Formula	System	Theory	Remark	Shortest adsorbate-surface S(ads)···Cl(surf) contact (non-bonded) [Å]
EtSH adsorbed on Si0.5Ge0.5(100)-(2×1), with one Cl on each dimer atom	non-dissociative adsorption, θ = 0.82 nm⁻²	r2SCAN+rVV10	one random arrangement of the alloy	3.58